formula	symmetry	system	theory	result
MnO6Zn5	No. 156	-	rigid-ion Morse (force field)	volume 12.0 Å³/atom
Ni3PdPt2Si6	No. 99	-	r2SCAN	density of states within about 0.4 eV of the Fermi level 0.247 states/eV per atom
SrCa2F6	I4/mmm	-	r2SCAN+D3(BJ)	volume 14.2 Å³/atom
As5Ga2In4P	No. 5	(001) biaxial strain, ε = +1.5%	PBEsol	longest distance from As to its first shell of neighbours 2.635 Å; strain normal to the (001) plane -1.620 %
Fe2NiPt	No. 47	(010) biaxial strain, ε = -0.8%	PBEsol	volume 12.1 Å³/atom
O6Sr2TiZr	No. 123	-	PBE	volume 13.4 Å³/atom
GeO4Sn	No. 82	in the SnSiO4 lattice	PBE	static dielectric constant 5.9
Ge4S5Se3	No. 156	-	PBE+D3(BJ)	density of states within about 0.4 eV of the Fermi level 0.182 states/eV per atom